DFT results

Q: What does transition-state theory on rev-vdW-DF2//r2SCAN+rVV10 (no better than guessing on published processes) give for the initial uptake of Hf(NO3)4 after the inhibitor bis(dimethylamino)dimethylsilane (100 Pa; a full layer wherever it stays) on W(110) (bare) against a-Si3N4 terminated by NH2 at 4.3 per nm² and NH at 4.3 per nm² (precursor pressure at the surface 10 Pa) (remark: this method missed its lab check on sticking probabilities; first steps on ideal surfaces, not a film's selectivity; one patch of a glass that a learned potential made; the limits are for a further step that takes 1 s or no time; the slab has a lower form; this approach missed its lab check on selectivity; uptake on Si3N4 may be too high; uptake on W(110) may be too high)?
A: The lower limit of log10 of the uptake rate on W(110) over that on Si3N4 (150 °C) is 0.0 and the upper limit of log10 of the uptake rate on W(110) over that on Si3N4 (150 °C) is 1.6.